Simulation summary

r2SCAN + transition-state theory with a kT/h prefactor predicts that oxygen vacancy (V_O) close to the interface between amorphous SiO2 and amorphous InGaZnO4 (model 2) (1.2 Å into the amorphous InGaZnO4 from interface 1, total charge +1, reaction: H in the O vacancy → the vacancy + H on a nearby anion) (remark: one path at one site in one model; not checked against measurements) has a common logarithm of the forward rate coefficient in s⁻¹, with zero-point correction, at 125 °C of -3.4 and a common logarithm of the forward rate coefficient in s⁻¹, with zero-point correction, at 400 °C of 3.5.
RPBE + transition-state theory with a kT/h prefactor gives a Si dangling bond (backed by three Si, a model of the Pb1 centre) near the interface of SiO2 on a Si(001) substrate (0.6 Å into the Si from interface 2, total charge 0, reaction: Si-H → bare Si + H in a nearby bond) (remark: one path at one site in one model; the same calculation in HSE06 missed its lab check) a common logarithm of the forward rate coefficient in s⁻¹, with zero-point correction, at 125 °C of -16.9, a common logarithm of the forward rate coefficient in s⁻¹, with zero-point correction, at 400 °C of -4.5, a log10(k_rev/s⁻¹) with zero-point energy correction at 125 °C of 6.2 and a log10(k_rev/s⁻¹) with zero-point energy correction at 400 °C of 9.2.